DFT results

LiNbO3 (R3c, no. 161), LiNbO3-type structure, in compression along [0001], other stresses relaxed; r2SCAN (remark: past the first instability in r2SCAN); E_strain at 18% compressive strain: 243.5 meV per atom; E_strain at 20% compressive strain: 302.4 meV per atom; E_strain at 22% compressive strain: 367.3 meV per atom; E_strain at 24% compressive strain: 437.6 meV per atom; E_strain at 26% compressive strain: 512.1 meV per atom; E_strain at 26.5% compressive strain: 531.1 meV per atom
Rh (Fm-3m), in tension along [111], other stresses relaxed; r2SCAN (remark: run without spin, though a magnetic state lies lower at the highest stress; past the first instability in r2SCAN); stored elastic energy at 10% elongation: 156.4 meV per atom; stored elastic energy at 12.5% elongation: 226.6 meV per atom; stored elastic energy at 15% elongation: 302.3 meV per atom; stored elastic energy at 17.5% elongation: 381.2 meV per atom; stored elastic energy at 20% elongation: 461.5 meV per atom; stored elastic energy at 22.5% elongation: 541.9 meV per atom
Al (Fm-3m, no. 225), in biaxial tension in (110), equal strains in the plane, free along its normal; r2SCAN (remark: past the first instability in r2SCAN); energy relative to the unstrained crystal at 14% in-plane biaxial strain: 222.7 meV per atom; energy relative to the unstrained crystal at 16% in-plane biaxial strain: 275.1 meV per atom; energy relative to the unstrained crystal at 18% in-plane biaxial strain: 329.2 meV per atom; energy relative to the unstrained crystal at 20% in-plane biaxial strain: 383.9 meV per atom; energy relative to the unstrained crystal at 22% in-plane biaxial strain: 438.8 meV per atom
PtAl2 (Fm-3m, no. 225), fluorite-type structure, in tension along [111], other stresses relaxed; r2SCAN (remark: past the first instability in r2SCAN); stored elastic energy at 17.5% elongation: 156.2 meV per atom; stored elastic energy at 20% elongation: 192.8 meV per atom; stored elastic energy at 22.5% elongation: 230.3 meV per atom; stored elastic energy at 25% elongation: 269.6 meV per atom; stored elastic energy at 27.5% elongation: 310.2 meV per atom; stored elastic energy at 30% elongation: 351.6 meV per atom